First-principles data

A P atom (bonded to 3 H, and to Ga of the surface) of intact adsorbed PH3 on clean GaN(10-10) (adsorbate coverage of 1.01 per nm²) was studied in r2SCAN+rVV10, where its shortest bond length P-H equals 1.40 Å, its longest bond length P-H equals 1.42 Å, its bond length P-Ga (to the surface) equals 2.49 Å and its height above the adsorbate-free surface's top heavy atom equals 2.1 Å.